DFT results

Calculations on Cd3Mg3S4Se2 (P3m1) with DFT-PBE yield a crystal density of 3.734 g cm⁻³, an average nearest-neighbor distance ⟨dNN⟩ of 2.527 Å, a lattice parameter a of 4.179 Å, a c-axis lattice parameter of 20.47 Å and a ⟨dNN⟩ (Mg site, 4-fold coordination) of 2.529 Å.
Calculations on PtAu (Imma) with DFT-PBEsol yield a crystal density of 20.31 g cm⁻³, an average nearest-neighbor distance ⟨dNN⟩ of 2.824 Å, a lattice parameter a of 5.662 Å, a length of lattice vector b of 7.932 Å and a c-axis lattice parameter of 5.709 Å.